When Na2SnSe3 [P21/c] is calculated with r²SCAN+rVV10, the m_h* along c is 0.48 m₀, the m*_h,b is 1.6 m₀ and the hole effective mass perpendicular to the bc plane is 2.5 m₀.
When triclinic copper(II) hexafluoroantimonate [P-1] is calculated with r²SCAN+rVV10 shifted to the HSE06 gap, the index of refraction at 589 nm for light polarized 27° from the c-axis is 1.46, the n (λ = 589 nm, E at 20° to a) is 1.48 and the index of refraction at 589 nm along a principal axis tilted 36° from b is 1.48.